Computed values

| crystal | symmetry | case | functional | remark | quadrupole interaction constant eQV_zz/h for zirconium-91 [MHz] | site spin magnetisation (Voronoi-cell integration) [electrons] |
|---|---|---|---|---|---|---|
| monoclinic zirconium dioxide | P21/c, monoclinic | point defect Sr_Zr, charge -1, spin 1/2, about C1 symmetry, nucleus: Zr with 7 O at 2.05 to 2.26 Å, 6.83 Å from the atom with the most spin | PBEsol on HSE06 geometries | this charge is never the stable one | -21.7 | 0.000 |